Calculated properties

- ScTaRu2 (Fm-3m, no. 225): DFT-PBEsol DOS at E_F 0.112 states/eV per atom
- Ag2NiSn (Pmn2_1, no. 31), (100)-oriented surface, 9.1 Å thick film: DFT-PBEsol surface formation energy 0.94 J m⁻²
- CuAu-ordered Ga0.5Al0.5As (P-4m2, no. 115), tin-for-gallium substitution, substitution level 1/8: DFT-PBE (remark: doubtful: it includes the strain energy of another functional's geometry) energy of substitution 1.36 eV
- GaAlP2 (P3m1), (11-20) surface, 7.7 Å film: DFT (r2SCAN) electron affinity χ 3.73 eV